DFT results

Crystal & Space group & Method & Magnetic moment [μB per atom] \\
\hline
Nb5B6 & #65 & r2SCAN & 0.00 \\
Re2BeSi & Fm-3m & r2SCAN & 0.00 \\
BiAl(BO3)2 & R-3 & HSE06 & 0.00 \\
ScAlO3 (scandium aluminate) & #161 & PBEsol & 0.00 \\